First-principles data

crystal & system & method & remark & O 1s binding energy (referenced to the vacuum level of the adsorbate-free surface, calibrated to one measured line) [eV] & O 1s binding energy shift relative to the substrate peak [eV] \\
\hline
α-cristobalite SiO2(101) with 4.9 single silanols per nm² & surface O atom (bonded to Si, and to Mo of the adsorbate; 0.3 Å below the adsorbate-free surface's top heavy atom) beside the adsorbed product of the step O-Mo(NtBu)2(NMe2)* + H → O-Mo(NtBu)2* + HNMe2 (earlier: Mo(NtBu)2(NMe2)2 binds at O-H and loses NMe2 as HNMe2), coverage 0.61 per nm² & PBEsol ΔSCF on r²SCAN+rVV10 geometries & its lab check passed, but had no case like this; the product may have lower forms & 536.58 & -1.36 \\